NaFeGa4O8 in Cm
functional: r2SCAN+U
remark: the magnetic order is undecided
max. atomic moment: 3.98 Bohr magnetons
saturation magnetization: 0.08 T
E(lowest non-FM order) − E(FM): -165 meV per magnetic atom

Ge3Ir2Te3 in #148
functional: r2SCAN+rVV10
calculated VBM–CBM gap: 0.9 eV

CaCO3 in Cmcm
functional: r²SCAN
net spin moment: 0.0 μ_B/atom

BaAl2Ge in #12, ISPIN = 1
functional: r²SCAN
D_calc: 4.27 g/cm3
cohesion energy: 3.70 eV atom⁻¹
electronic density of states at the Fermi level N(EF): 0.312 per eV per atom

Mn4Ni5Cu6Al in #123
functional: r²SCAN
atomic volume: 12 Å³ per atom

LiPt2H7 in #139
functional: r²SCAN
QTAIM atomic charge q(H): -0.12 e

Mn3Te4 in C2/m
functional: r²SCAN
remark: the magnetic order is undecided
net spin moment: 1.9 μ_B/atom

K2HgTe2(101) in #122
functional: r2SCAN+rVV10
γ_surf: 0.3 J/m^2